DFT results

At the r²SCAN+rVV10 level, monoclinic KNd(CO3)2 (space group Pc, no. 7) (remark: 4f moments left out) shows a total magnetic moment per atom of 0.00 μB per atom.
According to revTPSS, beta-NiGa has a calculated band gap of 0.00 eV.
At the r²SCAN+rVV10 level, orthorhombic CrTeBr (space group Pmmn, no. 59) shows a thermal-conductivity-weighted median phonon mean free path at 300 K from r2SCAN BTE calculations of 32.2 nm and a four-phonon (4ph) share of scattering among the phonons responsible for heat transport at 300 K from the Peierls–Boltzmann equation in r2SCAN of 10.4 %.
According to PBEsol with the coupling to phonons, orthorhombic Y3HgTe2 (space group Immm, no. 71) has a linear specific heat coefficient of 7.86 mJ/(mol K²).
At the r²SCAN+rVV10 level, hexagonal Nd3Mg2Sb3 (space group P6_3/mcm, no. 193) shows a formation enthalpy of -0.82 eV/atom.
According to Boltzmann equation in r²SCAN+U+rVV10, α-CuV2O6 (space group P-1, no. 2) has a proportion of κ_lat due to intermode phonon tunnelling at 300 K (Boltzmann transport, r²SCAN+U) of 8.08 % and a mean relative phonon linewidth at 300 K (dispersion-corrected r2SCAN+U) of 2.75 %.
At the PBEsol level, orthorhombic La3Sb2Te (space group Immm, no. 71) shows a V/N of 33.3 Å^3/atom.
In experiments on InP (F-43m), the density is 4.79 g/cm³ (300 K) and the cohesive energy is 3.3 eV per atom (zincblende). At the r²SCAN+rVV10 level, InP shows a density of 4.75 g/cm³, a formation energy ΔEcp relative to the most competing phases of -251 meV atom⁻¹ and a cohesive energy per atom of 3.45 eV/atom.